Simulation summary

amorphous In-Zn-O with In:Zn = 1:2, O atom (bonded to 4 In; 3.40 Å from the defect) at interstitial H (charge +1; as a hydroxyl; nearest metals Zn at 2.5 Å, Zn at 2.5 Å, In at 2.7 Å, In at 2.9 Å and Zn at 3.1 Å)
functional: HSE06 on r2SCAN geometries
remark: such values missed their lab check; a learned potential made the glass; includes a lasting rearrangement of the glass; the sign means little, as η is near 1
¹⁷O quadrupole coupling constant (C_Q): -2.12 MHz

amorphous In-Zn oxide (In:Zn = 1:5), O atom (neighbours Zn at 1.97 Å (which has 4 O), Zn at 1.98 Å (5 O), Zn at 2.07 Å (4 O), In at 2.16 Å (5 O); 2.86 Å from the defect) at an O vacancy (charge +2; the missing O was bonded to 2 In and 2 Zn; nearest metals In at 1.8 Å, Zn at 2.2 Å, Zn at 2.5 Å, In at 2.9 Å and Zn at 3.2 Å)
functional: HSE06 on r2SCAN geometries
remark: such values missed their lab check; a learned potential made the glass
¹⁷O quadrupole coupling constant (C_Q): -3.65 MHz
electric-field-gradient (EFG) asymmetry η: 0.31

a-In–Ga–Zn–O with cation ratio In:Ga:Zn = 2:1:1, O atom (bonded to 2 In and 1 Zn; 3.35 Å from the defect) at an O vacancy (charge 0; the missing O was bonded to 1 In, 1 Ga and 1 Zn; nearest metals Ga at 1.5 Å, In at 1.9 Å, Zn at 2.5 Å, Ga at 3.4 Å and Zn at 3.5 Å)
functional: r2SCAN
remark: such values missed their lab check; a learned potential made the glass
¹⁷O quadrupole coupling constant (C_Q): 5.13 MHz
electric-field-gradient (EFG) asymmetry η: 0.16

amorphous InGaZnO4 of low density (4.75 g/cm³), O atom (bonded to 1 In, 1 Ga and 1 Zn at 1.84 to 2.05 Å) (the higher in coupling of 2 such), defect-free, quenched sample 5
functional: HSE06 on r2SCAN geometries
remark: such values missed their lab check; a learned potential made the glass
¹⁷O quadrupole coupling constant (C_Q): 5.73 MHz